Calculated properties

Mo in an interstitial position in cubic boron monoarsenide (neutral charge state, defect density 1×10²⁰ cm⁻³) was studied in PBEsol (partly with r2SCAN force constants) + T-matrix and Boltzmann transport (remark: the same calculation in r2SCAN missed its lab check; from a small supercell, whose images affect the defect strongly; the force constants are rough), where its lattice thermal conductivity at 300 K (free paths limited by boundaries to 20 nm) equals 13.4 W/(m K), its lattice thermal conductivity at 300 K (free paths limited by boundaries to 100 nm) equals 26.1 W/(m K) and its lattice thermal conductivity at 300 K (free paths limited by boundaries to 1000 nm) equals 42.3 W/(m K).
O_i near the SiO<sub>2</sub>/4H-SiC interface, polar (0001) and (000-1) faces (2.2 Å into the 4H-SiC from interface 2, the C face, (000-1), of 4H-SiC against SiO2, bonded to 3 Si at charge +2, bonded to 1 C + 2 Si at charge -2) was studied in HISS (remark: one site in one model; shallow levels aren't counted; includes a wider rearrangement of the stack; involves a charge that breaks a bond of the interface's own; the defect moves or rebonds away from this site; its depth differs with its charge), where its stable charge with the Fermi level at the VBM of 4H-SiC equals 2 e and its stable charge with the Fermi level at the CBM of 4H-SiC equals -2 e.
A La atom occupying a Zr lattice site paired with a Ge atom occupying a Zr lattice site in baddeleyite (zirconium(IV) oxide) (charge 0, spin 1/2, about C1 symmetry, nucleus: O with 3 Zr at 2.05 to 2.17 Å, 2.7 Å from the atom with the most spin) was studied in HSE06 (remark: a lower, rearranged state exists), where its net p spin on the atom (in its PAW sphere) equals 0.015 electrons.
the gas-phase oxidative addition Mo(EtCp)2 + CH3CH2I → Mo(C2H5)(EtCp)2I was studied in transition-state theory with Eckart tunneling on PW6B95-D3(BJ)//ωB97X-D3(BJ) (remark: the same calculation in ωB97M-V missed its lab check on rates; needs a change of spin, so may be far slower; may be far slower at low pressure; a path in another spin may be far faster; backside and radical paths weren't searched), where its log10 of the rate constant in cm³ molecule⁻¹ s⁻¹ (100 °C, singlet path, high-pressure limit) equals -22.7, its log10 of the rate constant in cm³ molecule⁻¹ s⁻¹ (200 °C, singlet path, high-pressure limit) equals -21.5, its log10 of the rate constant in cm³ molecule⁻¹ s⁻¹ (300 °C, singlet path, high-pressure limit) equals -20.7 and its log10 of the rate constant in cm³ molecule⁻¹ s⁻¹ (400 °C, singlet path, high-pressure limit) equals -20.1.
An In atom (bonded to 5 O; to 6 O without the defect; 2.54 Å from the defect) at interstitial H (charge +1; as a hydroxyl; nearest metals In at 2.5 Å, Ga at 2.6 Å, In at 2.6 Å, Ga at 2.8 Å and In at 2.8 Å) in indium gallium oxide (amorphous, 2 In per 1 Ga) was studied in r2SCAN (remark: such values missed their lab check, which had only other elements; a learned potential made the glass), where its quadrupole coupling C_Q of ¹¹⁵In equals -200 MHz and its field-gradient asymmetry η equals 0.49.
a shorted capacitor of wurtzite Al0.67Sc0.33N (0001) between Pt(111) electrodes (8 cation planes thick, ordered alloy with zigzag chains of the rarer cation, fcc Pt strained to fit the film, abrupt single-domain model, with 1 N removed and 1 O added for each outermost cation at its top interface, polarized toward the top interface) was studied in PBEsol on r2SCAN+rVV10 geometries (remark: not checked against measurements; includes any change in the interface's reconstruction), where its energy change from the stoichiometric interface (relative to N2 and O2 at 0 K, uncorrected) equals -2.99 eV per N replaced.
Within r2SCAN+rVV10, the reaction B2H6 → H* + B2H5* (dissociative adsorption) on bare TiN(100) (1.16 nm² cell) is found to have a B-H distance at the transition state (a bond that the reaction breaks) of 2.54 Å and a lower bound on the transition state's imaginary frequency of 369 cm-1.
Within ωB97X-D3(BJ), the oxidative addition reaction RuH<sub>2</sub>(PF<sub>3</sub>)<sub>3</sub> + N<sub>2</sub>H<sub>4</sub> → RuH<sub>2</sub>(NH<sub>2</sub>)<sub>2</sub>(PF<sub>3</sub>)<sub>3</sub> in the gas phase (remark: a species has a lower, rearranged form; a species is a high-lying quintet, not what would really form) is found to have a N-N distance (broken bond, in the product) of 5.21 Å, a N-N Mayer bond order (broken bond, in the product) of 0.00, a Ru-N distance (shorter new bond in the product) of 2.65 Å, a Ru-N Mayer bond order (shorter new bond in the product) of 0.21, a Ru-N distance (longer new bond in the product) of 2.70 Å and a Ru-N Mayer bond order (longer new bond in the product) of 0.17.
the reaction of the SiGe model cluster GeH<sub>2</sub>(OH)-SiH<sub>3</sub> with OH⁻ and N(CH<sub>3</sub>)<sub>4</sub>⁺ in water that breaks the Ge–Si bond (1 M pre-complexed etchant, +3 explicit H2O, associative route) was studied in PBE0-D3(BJ)/SMD//B3LYP-D4 (remark: this method missed its lab check; ωB97M-V's barriers for Ge and SiGe are far above those from measured etch rates), where its Gibbs energy barrier at 25 °C (largest rise from the reactants or any minimum reached first) equals 85.8 kJ/mol and its log10 of the Eyring rate per bond in s⁻¹ (25 °C, 1 mol/L of preassociated etchant) equals -2.2.
the gas-phase protolysis WBr5 + (CH3)3CNH2 → W((CH3)3CNH)Br4 + HBr was studied in transition-state theory with Eckart tunneling on ωB97M-V//ωB97X-D3(BJ) (remark: this method missed its lab check on rates; strong spin-orbit coupling is left out), where its log10 of the reaction probability per collision (100 °C, high-pressure limit) equals -9.5, its log10 of the reaction probability per collision (200 °C, high-pressure limit) equals -8.9, its log10 of the reaction probability per collision (300 °C, high-pressure limit) equals -8.5 and its log10 of the reaction probability per collision (400 °C, high-pressure limit) equals -8.2.
the magnesium-containing Σ = 5 (001) twist boundary in face-centred cubic Rh (substitutional solute on the Rh site, 1.38 atoms nm⁻²) was studied in r2SCAN + Landauer transport (remark: this method missed its lab check on pure metals' clean boundaries; may not be converged), where its specific resistance added to the clean boundary's equals 0.058 fΩ m², its specific resistance equals 0.456 fΩ m², its mean electron reflection probability equals 52.1 % and its Landauer conductance per area equals 1.141 ×10¹⁵ S/m².
Within r2SCAN+rVV10 on rev-vdW-DF2 geometries, an ordered monolayer of the alcohol C10H5F17O (R-OH → RO* + H*, R = 1H,1H,2H,2H-perfluorodecyl, H* on a surface anion) on bare α-Al2O3(1-102) (2.05 molecules per nm², 1 per cell) (remark: not checked against measurements) is found to have a reaction energy per molecule (from the uncoated surface and the gas, negative if favourable) of -3.01 eV.
Within HSE06, a S atom occupying an O lattice site paired with an Al atom occupying a Hf lattice site in m-hafnium(IV) oxide (charge 0, spin 1/2, on the O site with 3 Hf at a mean 2.08 Å, about C1 symmetry, nucleus: Hf with 7 O at 2.08 to 2.24 Å and 1 S at 3.02 Å, 3.02 Å from the atom with the most spin) (remark: this charge is never the stable one; the isotropic part lacks core polarization) is found to have an isotropic ¹⁷⁷Hf hyperfine coupling a of -12.0 MHz and an axial ¹⁷⁷Hf hyperfine coupling b (A∥ = a + 2b) of 0.36 MHz.
Within r2SCAN molecular dynamics, the N PKA in boron nitride (hexagonal BN structure, atom with 3 B neighbours, 192 atoms at 0 K, lattice from r2SCAN+rVV10, recoil direction [0.76 -1 0.24 -0.22] (24° from a bond), passing 0.6 Å from the B atom 1.3 Å along the path, one run with a 32.6 eV recoil) is found to have a potential energy over the perfect crystal's (at 2.66 fs) of 9.87 eV, a potential energy over the perfect crystal's (at 3.76 fs) of 13.87 eV, a potential energy over the perfect crystal's (at 5.73 fs) of 10.76 eV, a potential energy over the perfect crystal's (at 8.14 fs) of 13.71 eV, a potential energy over the perfect crystal's (at 11.53 fs) of 17.50 eV and a potential energy over the perfect crystal's (at 18.23 fs) of 20.79 eV.
Within optB88-vdW//rev-vdW-DF2, the reaction Ta((CH3)3CN)(N(CH3)2)(NH3)* → Ta((CH3)3CN)(N(CH3)2)(NH2)* + H* on N-terminated ε-TaN(10-11) (remark: this method puts whole depositions too far uphill) is found to have a reaction energy (each species adsorbed separately) of -1.45 eV.
Within ωB97X-D3(BJ), gaseous Fe(OAc)3⁻ (quintet, anion of: tris(acetato)iron) is found to have a shortest Fe-O distance (center to ligand) of 2.087 Å, a longest Fe-O distance (center to ligand) of 2.331 Å, a smallest O-Fe-O angle of 60 degrees and a largest O-Fe-O angle of 157 degrees.
Ru(10-10) with subsurface interstitial Cl (1.4 Cl/nm², most stable site at a depth of 2.15–4.3 Å) was studied in BEEF-vdW on rescaled rev-vdW-DF2 geometries (remark: the same calculation in rev-vdW-DF2 missed its lab check on pure metals; metastable, as a structure with a displaced host atom lies over 1 eV lower), where its absorption energy (Cl taken from gaseous HCl minus ½ H2, negative if exothermic) equals 7.20 eV and its energy relative to Cl on the surface equals 8.73 eV.
interstitial Ni in amorphous Si<sub>4</sub>O<sub>5</sub>N<sub>2</sub> (0 charge state, average over supercells) was studied in r2SCAN (remark: a learned potential made the glass; a saddle is unconfirmed), where its Bader charge of Ni (at the transition state of migration) equals -0.03 e, its net spin moment (at the transition state of migration) equals 0.0 μB, its distance from Ni to its nearest atom (at the transition state of migration) equals 1.93 Å and its strain energy of the glass (at the transition state of migration) equals 1.75 eV.
Within PBEsol at r2SCAN's lattice, H in an interstitial position paired with an As vacancy defect in zinc-blende aluminium arsenide in F-43m (charge -1, Cs symmetry, local vibrational mode: the 2nd highest of 5, a bend or wag of H across its bonds to Al and Al) is found to have a harmonic wavenumber (64-site cell, one k-point) of 434 cm-1.
The etch step *Ti + *OH + HF(g) + NH3(g) → *Ti-F + H2O(g) + NH3(g) (HF turning OH into H2O, with NH3 as the proton's relay, with its F going to Ti) on hydroxylated tetragonal SrTiO3(001), SrO-ended, with 3.3 OH that bridge two Sr and 3.3 lattice OH per nm² (1.21 nm² cell) was studied in r2SCAN+rVV10 (remark: the saddle covers only a later part of the step; the surface is metastable, as it has a lower form), where its zero-point correction to the activation barrier (from the start of the path) equals -0.04 eV and its zero-point correction to the transition-state energy (relative to the separated reactants) equals 0.20 eV.
Within r2SCAN-D4//ωB97X-D3(BJ), the gas-phase ion-pair formation e⁻ + Ti(NMe2)3(SMe) → Ti(NMe2)3⁺ + SMe⁻ + e⁻ (remark: not checked against measurements) is found to have a thermochemical threshold energy at 0 K of 7.16 eV.
A Ga atom (neighbours O at 1.86, 1.93, 1.94, 2.04 and 2.26 Å; H at 1.85 Å; nearest metal Zn at 2.84 Å; 1.85 Å from the defect) at an O vacancy holding one H (charge 0; as H on metal; the missing O was bonded to 2 Ga; nearest metals Ga at 1.7 Å, Ga at 2.1 Å, Ga at 2.7 Å, Zn at 2.8 Å and Zn at 3.1 Å) in amorphous mixed oxide of indium, gallium and zinc in the atomic proportions 1:4:1 was studied in LAK on r2SCAN geometries (remark: not checked against measurements; a learned potential made the glass; it may ionize in a larger cell; the isotropic part lacks core polarization; this form is never the stable one in HSE06), where its isotropic ⁶⁹Ga hyperfine coupling equals 292 MHz, its principal ⁶⁹Ga hyperfine value (smallest in size) equals 275 MHz, its principal ⁶⁹Ga hyperfine value (middle in size) equals 277 MHz and its principal ⁶⁹Ga hyperfine value (largest in size) equals 325 MHz.
Within r2SCAN on HSE06 geometries, a Zr atom occupying an Al lattice site paired with a Si atom occupying an Al lattice site in 2H-aluminium nitride (charge +1, spin 1/2, about C1 symmetry, nucleus: N with 1 Si at 1.73 Å, 2 Al at 1.91 to 1.92 Å and 1 Zr at 2.16 Å, 2.16 Å from the atom with the most spin) (remark: in a test radical the isotropic part was over 25% off the all-electron value) is found to have an isotropic ¹⁴N hyperfine coupling a of 5.56 MHz and an axial ¹⁴N hyperfine coupling b (A∥ = a + 2b) of 1.31 MHz.
N diffusing interstitially in tetragonal tungsten silicide in I4/mmm was studied in r2SCAN+rVV10 on rescaled r2SCAN geometries (remark: not checked against measurements), where its migration barrier for diffusion in three dimensions (without zero-point energy) equals 1.56 eV and its migration barrier for diffusion in three dimensions (with zero-point energy from r2SCAN) equals 1.50 eV.